DFT results

With r²SCAN+rVV10, we obtain for orthorhombic Ag2K2S4Zr [C222, No. 21] an electron effective mass along the a axis of 0.43 m0, a b-axis electron effective mass of 0.43 m0 and an electron effective mass along [001] of 0.53 m0.